Computed values

Pt4CuGa [C2/m], (110) surface, 10.8 Å film / HISS (remark: doubtful: it includes the strain energy of another functional's geometry) / surface energy 1.8 J/m²
cubic RhGaSb [F-43m] / GGA-PBEsol / volume 19 Å³ per atom
orthorhombic Ti₂V₂GaS₈ [Imm2], tin on the titanium site (Sn_Ti), 1 of 4 replaced / GGA-PBEsol / density of states within about 0.4 eV of the Fermi level 0.450 states/eV per atom / spin polarisation near the Fermi level 7.31 % / net spin moment of the cell 3.191 μB / largest spin moment on one atom 1.115 μB
orthorhombic Ag₃VF₈ [C222], neutral silver vacancy (Vac_Ag) (2-fold site), 36-atom host supercell, chemical potentials taken from the elemental phases / HSE06 hybrid DFT (remark: doubtful: it includes the strain energy of another functional's geometry) / formation energy 1.2 eV